Simulation summary

Nb3Mo3AgAl (R3) / r2SCAN+SOC / electronic DOS in a window of about ±0.2 eV centered on the Fermi energy 0.999 states/eV per atom
tetragonal Pd<sub>4</sub>Se (P-42<sub>1</sub>c, #114), +1.2% axial strain in the [001] direction / LAK / electronic DOS in a window of about ±0.2 eV centered on the Fermi energy 0.461 states/eV per atom
tetragonal Au<sub>2</sub>Ag<sub>2</sub>Al (I4/mmm, #139) / DFT-r2SCAN / electronic DOS in a window of about ±0.2 eV centered on the Fermi energy 0.246 states/eV per atom / isotropically averaged Drude plasma energy 7.895 eV / ħω_p,ab 8.191 eV / Drude plasma frequency for light polarized along c 7.267 eV / directionally averaged resistivity–mean free path product 10.30 10⁻¹⁶ Ω m² / resistivity–mean free path product in the basal plane 9.360 10⁻¹⁶ Ω m²
LaCoGe3 (I4mm) / DFT (LDA) / electronic DOS in a window of about ±0.2 eV centered on the Fermi energy 0.387 states/eV per atom
orthorhombic Co<sub>4</sub>HfNbSi<sub>4</sub> (Cmmm, #65), uniaxial [100] strain of +2.4%, laterally clamped / DFT-HSE06 / electronic DOS in a window of about ±0.2 eV centered on the Fermi energy 0.310 states/eV per atom / energy difference ΔE with respect to the unstrained lattice 9.315 meV/atom / uniaxial tensile stress (negative in compression) 9.419 GPa
Hf2S (P63/mmc) / DFT (LDA) (remark: doubtful) / electronic DOS in a window of about ±0.2 eV centered on the Fermi energy 0.456 states/eV per atom
trigonal discandium carbide (P-3m1, #164), (0001)-plane biaxial strain: +1% / WC / electronic DOS in a window of about ±0.2 eV centered on the Fermi energy 0.955 states/eV per atom / Fermi velocity averaged over the Fermi surface 2.080 10⁵ m/s / energy difference ΔE with respect to the unstrained lattice 2.742 meV/atom / mean in-plane stress σ<sub>∥</sub> (positive = tensile) 2.391 GPa
rhombohedral Cu<sub>2</sub>SnSb (R3m, #160), using the Au<sub>2</sub>SnSb cell parameters / r2SCAN+SOC (remark: doubtful: a control may not isolate what it is meant to, or may not be quite as described) / electronic DOS in a window of about ±0.2 eV centered on the Fermi energy 0.428 states/eV per atom / Fermi velocity averaged over the Fermi surface 6.847 10⁵ m/s